Simulation summary

Calculations on Na$_2$CoAuH$_6$ in P-3m1 with r2SCAN yield a mean Na Bader volume of 9.6 Å³, a mean Co Bader volume of 10.6 Å³, a mean Au Bader volume of 31.5 Å³ and a mean H Bader volume of 8.1 Å³.
Calculations on MgMnCl$_4$ in R-3m with r²SCAN+U+rVV10 yield a mean Mg Bader volume of 5.5 Å³, a mean Mn Bader volume of 11.1 Å³ and a mean Cl Bader volume of 29.5 Å³.
With r2SCAN, we obtain for Ca2TlN in Cmcm a mean Ca Bader volume of 14.6 Å³, a mean Tl Bader volume of 38.7 Å³ and a mean N Bader volume of 20.8 Å³.
Calculations on LaZn$_2$Al$_2$ in I4/mmm with r2SCAN yield a mean La Bader volume of 23.0 Å³, a mean Zn Bader volume of 22.5 Å³ and a mean Al Bader volume of 15.3 Å³.
With r2SCAN, we obtain for Rb$_2$BaP$_2$O$_7$ in R32 a mean Rb Bader volume of 27.1 Å³, a mean Ba Bader volume of 26.4 Å³, a mean P Bader volume of 2.9 Å³ and a mean O Bader volume of 18.6 Å³.
Calculations on La$_2$Cu$_4$InGe$_3$ in P-4m2 with r2SCAN yield a mean La Bader volume of 21.9 Å³, a mean Cu Bader volume of 15.5 Å³, a mean In Bader volume of 20.7 Å³ and a mean Ge Bader volume of 20.7 Å³.
Calculations on ordered Hf$_{0.5}$Zr$_{0.5}$C in R-3m with r2SCAN yield a mean Hf Bader volume of 11.2 Å³, a mean Zr Bader volume of 11.4 Å³ and a mean C Bader volume of 14.3 Å³.
Calculations on Ti2Pd9Au in P4/mmm with r2SCAN yield a mean Ti Bader volume of 9.5 Å³, a mean Pd Bader volume of 16.0 Å³ and a mean Au Bader volume of 17.8 Å³.
With r²SCAN+U+rVV10, we obtain for V$_2$O$_3$(OH)$_2$ in C2/m a mean V Bader volume of 7.0 Å³, a mean O Bader volume of 13.7 Å³ and a mean H Bader volume of 1.4 Å³.
With r²SCAN+rVV10, we obtain for Sn4SbP2 in R-3m a mean Sn Bader volume of 23.7 Å³, a mean Sb Bader volume of 30.4 Å³ and a mean P Bader volume of 24.6 Å³.
Calculations on BiInO$_2$ in P6$_3$/mmc with r2SCAN yield a mean Bi Bader volume of 26.7 Å³, a mean In Bader volume of 12.3 Å³ and a mean O Bader volume of 14.0 Å³.
Calculations on Zr$_3$CoAu in C2/m with r2SCAN yield a mean Zr Bader volume of 17.0 Å³, a mean Co Bader volume of 19.8 Å³ and a mean Au Bader volume of 28.3 Å³.
Calculations on Nb$_2$Ge in I4/mmm with r2SCAN yield a mean Nb Bader volume of 15.8 Å³ and a mean Ge Bader volume of 20.0 Å³.
With r²SCAN+rVV10, we obtain for Au$_4$Sn$_2$Bi$_3$ in C2/m a mean Au Bader volume of 24.9 Å³, a mean Sn Bader volume of 20.8 Å³ and a mean Bi Bader volume of 26.9 Å³.
Calculations on Nb$_3$Mn$_8$Al in Cm with r2SCAN yield a mean Nb Bader volume of 16.1 Å³, a mean Mn Bader volume of 13.8 Å³ and a mean Al Bader volume of 12.5 Å³.
Calculations on RuK2Cl2F4 in C2/m, no. 12 with r2SCAN yield a mean K Bader volume of 20.8 Å³, a mean Ru Bader volume of 11.2 Å³, a mean Cl Bader volume of 35.1 Å³ and a mean F Bader volume of 16.4 Å³.
With r2SCAN, we obtain for Hf3TiP4 in P3m1 a mean Hf Bader volume of 13.1 Å³, a mean Ti Bader volume of 9.9 Å³ and a mean P Bader volume of 22.4 Å³.
Calculations on C10H14AuF3N5O2P in P-1 with r²SCAN+rVV10 yield a mean Au Bader volume of 31.1 Å³, a mean C Bader volume of 8.3 Å³, a mean P Bader volume of 9.3 Å³, a mean O Bader volume of 18.1 Å³, a mean N Bader volume of 15.2 Å³ and a mean H Bader volume of 5.5 Å³.
With r2SCAN, we obtain for Ti$_6$Zn$_2$CN in Fm-3m a mean Ti Bader volume of 11.3 Å³, a mean Zn Bader volume of 23.2 Å³, a mean C Bader volume of 13.6 Å³ and a mean N Bader volume of 11.8 Å³.
With r2SCAN, we obtain for SrMgAgGe$_2$ in I-4m2 a mean Sr Bader volume of 19.5 Å³, a mean Mg Bader volume of 6.9 Å³, a mean Ag Bader volume of 24.7 Å³ and a mean Ge Bader volume of 29.7 Å³.
With r2SCAN, we obtain for HoZn$_5$ in P6$_3$/mmc a mean Ho Bader volume of 17.2 Å³ and a mean Zn Bader volume of 16.3 Å³.
With r2SCAN, we obtain for Y$_3$Pd$_2$ in P4/mbm a mean Y Bader volume of 19.3 Å³ and a mean Pd Bader volume of 31.3 Å³.
Calculations on C$_{10}$H$_{20}$I$_8$S$_4$ in P-1 with r²SCAN+rVV10 yield a mean C Bader volume of 8.8 Å³, a mean H Bader volume of 6.3 Å³, a mean S Bader volume of 22.0 Å³ and a mean I Bader volume of 46.4 Å³.
With r2SCAN, we obtain for BaAuZn$_3$ in I4mm a mean Ba Bader volume of 26.1 Å³, a mean Au Bader volume of 28.4 Å³ and a mean Zn Bader volume of 18.8 Å³.
Calculations on Ti3Pd2In3 in Immm with r2SCAN yield a mean Ti Bader volume of 12.9 Å³, a mean Pd Bader volume of 19.4 Å³ and a mean In Bader volume of 22.0 Å³.
With r2SCAN, we obtain for Y$_2$Pd$_3$AgGe$_4$ in P-4m2 a mean Y Bader volume of 16.3 Å³, a mean Pd Bader volume of 20.7 Å³, a mean Ag Bader volume of 18.9 Å³ and a mean Ge Bader volume of 18.2 Å³.
Calculations on Sc$_2$CuGa$_9$ in P4/mmm with r2SCAN yield a mean Sc Bader volume of 11.4 Å³, a mean Cu Bader volume of 13.6 Å³ and a mean Ga Bader volume of 17.9 Å³.
Calculations on Nb$_6$VMo$_5$ in Immm with r2SCAN yield a mean Nb Bader volume of 15.6 Å³, a mean V Bader volume of 13.1 Å³ and a mean Mo Bader volume of 18.6 Å³.
With r²SCAN+rVV10, we obtain for K2IF in P4/nmm a mean K Bader volume of 21.2 Å³, a mean I Bader volume of 60.0 Å³ and a mean F Bader volume of 17.6 Å³.
Calculations on Yb$_3$Ni in Pnma with r2SCAN yield a mean Yb Bader volume of 24.4 Å³ and a mean Ni Bader volume of 31.0 Å³.
Calculations on Cr3Si-type Nb$_3$Pt with r2SCAN yield a mean Nb Bader volume of 15.3 Å³ and a mean Pt Bader volume of 23.3 Å³.
With r2SCAN, we obtain for Np$_2$AsN$_2$ in P-3m1 a mean Np Bader volume of 17.8 Å³, a mean As Bader volume of 25.7 Å³ and a mean N Bader volume of 12.7 Å³.